r2SCAN gives HfAuGa2 in P4/mmm a real relative permittivity (n² − k²) at 633 nm of 2.9 and an imaginary part of the dielectric function at 633 nm of 23.
r2SCAN predicts that NbIrZn2 in Pmmn has a real relative permittivity (n² − k²) at 633 nm of 6.6 and an imaginary part of the dielectric function at 633 nm of 27.
r2SCAN gives ScNiAs in P63mc a real relative permittivity (n² − k²) at 633 nm of 17 and an imaginary part of the dielectric function at 633 nm of 22.
r2SCAN predicts that NbMnRuRh in F-43m has a real relative permittivity (n² − k²) at 633 nm of 16 and an imaginary part of the dielectric function at 633 nm of 29.